## O vacancy in low-density a-InGaZnO$_4$ (density 5.24 g/cm³)
HSE06 (relaxed in HSE06) + transition-state theory with r²SCAN prefactors results
remark: a learned potential made the glass; not checked against measurements
std. dev. over samples of the defect's diffusion activation energy, q = +2, 100–400 °C: 0.25 eV

## Ni + Ni system (two neutral atoms in free space), lowest-energy spin-unrestricted solution found
scalar-relativistic Hartree-Fock results
remark: unlike r2SCAN's
net number of unpaired electrons at 1.5 Å: 4
net number of unpaired electrons at 1.6 Å: 4
net number of unpaired electrons at 1.8 Å: 4
net number of unpaired electrons at 2 Å: 4

## bare (0001) surface of α-Al$_2$O$_3$, ordered monolayer of the phosphonic acid C10H6F17O3P (R-PO(OH)2 → RPO3H* + H*, R = 1H,1H,2H,2H-perfluorodecyl, H* on a surface anion)
optB88-vdW on rev-vdW-DF2 geometries results
remark: this kind of calculation missed its lab check; at one density or more, protons moved, so the layer isn't quite the equation's product; at one density or more, includes a rearrangement of the surface
most stable coverage by energy per molecule (among 2.04, 2.56 and 3.41): 2.56 molecules/nm²

## amorphous In-Ga-Zn oxide (In:Ga:Zn = 2:1:2), Ga atom (bonded to 5 O at 1.88 to 2.11 Å), defect-free, quenched sample 3
HSE06 on r²SCAN geometries results
remark: such values missed their lab check; a learned potential made the glass; the sign means little, as η is near 1
NQCC C_Q for Ga-71: -3.7 MHz